crystal & symmetry & theory & average nearest-neighbor distance at the 6-coordinate Hf site [Å] \\
\hline
Mg2Zn2HfSnO8 & C2/m & DFT (r2SCAN) & 2.085 \\
Hf$_{2}$N$_{4}$TaZr & P2/m & DFT (r2SCAN) & 2.235 \\
GeHf$_{2}$O$_{8}$Si & C2/m & DFT (r2SCAN) & 2.062 \\
HfO$_{8}$Si$_{2}$Sn & P2/m & DFT (r2SCAN) & 2.057 \\
Hf$_{2}$O$_{8}$SiSn & C2/m & DFT (r2SCAN) & 2.072 \\
HfMg$_{3}$O$_{8}$Zn$_{3}$ & C2/m & DFT (r2SCAN) & 2.058 \\
Hf2S3Se & C2/m & r2SCAN+D3(BJ) & 2.573 \\
HfSSe$_{3}$Sn & Cm & r2SCAN+D3(BJ) & 2.619 \\